Simulation summary

According to r2SCAN+rVV10, a single Ru adatom on 1 ML pseudomorphic Ir/Cu(111) (remark: functionals disagree on its spin; the added element's arrangement is assumed) has a distance to the nearest Ir atom (at the easiest hop's saddle) of 2.41 Å, a height above the clean surface's outermost atom (at the easiest hop's saddle) of 2.13 Å, a Bader charge (at the easiest hop's saddle) of 0.35 e and a magnitude of its Hirshfeld spin moment (at the easiest hop's saddle) of 1.80 μB. According to scalar-relativistic LDA, an isolated pair of neutral Mg and Kr atoms (lowest electronic state found, relative to the separate atoms) (remark: not checked against measurements) has an interaction energy (0.5 Å apart) of 900.4 eV, an interaction energy (0.6 Å apart) of 524.8 eV, an interaction energy (0.7 Å apart) of 309.5 eV, an interaction energy (0.8 Å apart) of 191.4 eV, an interaction energy (0.9 Å apart) of 125.4 eV and an interaction energy (1 Å apart) of 86.16 eV. At the scalar-relativistic LDA level, a single gas-phase pair of neutral He and Sc atoms (lowest electronic state found, relative to the separate atoms) (remark: not checked against measurements) shows an interaction energy (0.05 Å apart) of 8560.3 eV, an interaction energy (0.07 Å apart) of 5456.0 eV, an interaction energy (0.1 Å apart) of 3250.1 eV, an interaction energy (0.125 Å apart) of 2300.5 eV, an interaction energy (0.15 Å apart) of 1715.1 eV and an interaction energy (0.2 Å apart) of 1054.5 eV. At the rev-vdW-DF2 + harmonic transition-state theory level, outward diffusion of F at the Al/Sc-terminated Al3Sc(111) surface (1.1 F atoms/nm², from its most stable site 2.15 to 4.3 Å deep to that up to 2.15 Å deep) (remark: not checked against measurements) shows a log10 of the rate constant in s⁻¹ (200 °C) of 11.2, a log10 of the rate constant in s⁻¹ (300 °C) of 11.5 and a log10 of the rate constant in s⁻¹ (400 °C) of 11.6. At the ωB97M-V//ωB97X-D3(BJ) level, the gas-phase dissociation CuCp(PF3)⁺ → Cu(PF3)⁺ + Cp (remark: not checked against measurements) shows a dissociation energy at 0 K of 2.39 eV. According to G₀W₀@r2SCAN + r2SCAN+rVV10 relaxation energies, C(Se) in wurtzite CdSe [P63mc, #186] (remark: spin-orbit coupling matters here, and is left out; a charge may not be stable; not converged with the cell's size; not checked against measurements) has a transition level above valence band (+3/+2) of -0.02 eV and a transition level above valence band (-1/-2) of 1.64 eV. At the r2SCAN molecular dynamics level, one impact of a neutral 6.8 eV Xe atom on clean Pt(111) (incident at 45° from the normal, on a line that passes 1.08 Å from Pt at the top and 1.87 Å from Pt at the top, slab at 0 K, depths below the host's highest atom, negative above it) (remark: one trajectory, not a mean) shows a depth of the projectile (at 129.6 fs) of -1.79 Å, a depth of the projectile (at 135.6 fs) of -1.79 Å, a depth of the projectile (at 193.4 fs) of -2.41 Å, a depth of the projectile (at 247.1 fs) of -3.23 Å, a depth of the projectile (at 273.9 fs) of -3.63 Å and a depth of the projectile (at 327.8 fs) of -4.43 Å. According to r2SCAN-D4//ωB97X-D3(BJ), the gas-phase dissociative electron attachment e⁻ + HfCl2(OtBu) → HfCl2 + OtBu⁻ (remark: not checked against measurements) has a thermochemical threshold energy at 0 K of 3.76 eV.